Calculated properties

## Si(111) terminated with one H per outermost Si atom, etch step (*Si)3SiH + HCl(g) → (*Si)2SiHCl + *SiH (HCl breaking the Si-Si back bond), simulation cell with a 1.15 nm² cross-section parallel to the surface
transition-state theory on ωB97M-V//r²SCAN+rVV10 with a CCSD(T) cluster correction results
remark: r2SCAN+rVV10 missed its lab check on barriers
log10 r (r in s⁻¹ per free site) from the gas phase at 1 Torr, 25 °C: -28.8
log10 r (r in s⁻¹ per free site) from the gas phase at 1 Torr, 250 °C: -15.1
log10 r (r in s⁻¹ per free site) from the gas phase at 1 Torr, 600 °C: -7.6
base-10 logarithm of the forward rate constant in s⁻¹ at 25 °C, with the adsorbed state as the initial state: -21.7

## tetragonal rutile SnO2, point defect Ru_i, under the most favourable growth conditions for the dopant, Δμ_Ru = 0 eV relative to the elemental phase
r²SCAN with HSE06 band edges results
remark: a lower state may be missing; not checked against measurements
defect formation energy at the valence band maximum (q = +2): -1.07 eV